According to GGA-PBEsol, orthorhombic PtNiMoTa (Pmmm, orthorhombic) has a D(E) averaged from about 0.2 eV below to about 0.2 eV above E_F of 0.753 states/eV per atom, an average v_F of 3.767 10⁵ m/s, a shear modulus (VRH average) of 115.6 GPa, a VRH Young's modulus of 302.7 GPa, a Poisson's ratio (Voigt–Reuss–Hill average) of 0.309 and a polycrystalline longitudinal elastic wave velocity v_l of 5.225 km/s.